DFT results

Formula	Case	Functional	Remark	Result
distorted form of the adsorbate-free c-TaN(100) surface	surface Ta atom (bonded to 5 N, and to O of the adsorbate; 0.6 Å below the adsorbate-free surface's top heavy atom) beside intact adsorbed MeOH, coverage 0.65 per nm²	r²SCAN ΔSCF on r²SCAN+rVV10 geometries	its lab check passed, but had no case like this; the thin slab distorts; the surface is metastable, as it has a lower form; the slab is probably too thin, so it may be 0.4 eV off	core-level Ta 4f7/2 binding-energy shift (relative to the substrate's own line) -0.09 eV; initial-state part of the Ta 4f7/2 shift (relative to the substrate's own line) -0.22 eV; final-state (screening) part of the Ta 4f7/2 shift (relative to the substrate's own line) 0.13 eV
amorphous SiO2 with a surface OH density of 4.1 nm⁻²	Ta atom (bonded to 5 Cl, and to O of the surface) of intact adsorbed TaCl5, coverage 0.69 per nm²	r²SCAN ΔSCF on r²SCAN+rVV10 geometries	not checked against measurements; one small patch, and a learned potential made the glass; the surface is metastable, as it has a lower form; less sure for a transition metal in a compound	core-level Ta 4f7/2 binding-energy shift (relative to Ta bonded to 5 Cl in gaseous TaCl5) -0.98 eV; initial-state part of the Ta 4f7/2 shift (relative to Ta bonded to 5 Cl in gaseous TaCl5) -0.32 eV; final-state (screening) part of the Ta 4f7/2 shift (relative to Ta bonded to 5 Cl in gaseous TaCl5) -0.66 eV